crystal & symmetry & system & theory & remark & ²⁷Al principal hyperfine constant A$_{ii}$ (smallest in magnitude) [MHz] & intermediate-magnitude principal value of the ²⁷Al hyperfine tensor [MHz] & largest-magnitude principal component of A(²⁷Al) [MHz] \\
\hline
2H-AlN & - & Co substitutional on Al, charge +1, spin 5/2, about C3v symmetry, nucleus: Al with 4 N at 1.88 to 1.92 Å, 3.1 Å from the atom with the most spin, mean of 3 alike & DFT-HSE06 & the isotropic part lacks core polarization & -1.07 & 1.22 & -1.57 \\
α-Al2O3 & R-3c & C on Al's site next to La on Al's site, charge +2, spin 1/2, about C1 symmetry, nucleus: Al with 6 O at 1.80 to 1.98 Å, 1.85 Å from the atom with the most spin & DFT-HSE06 & the isotropic part lacks core polarization & -25.6 & -26.6 & -27.9 \\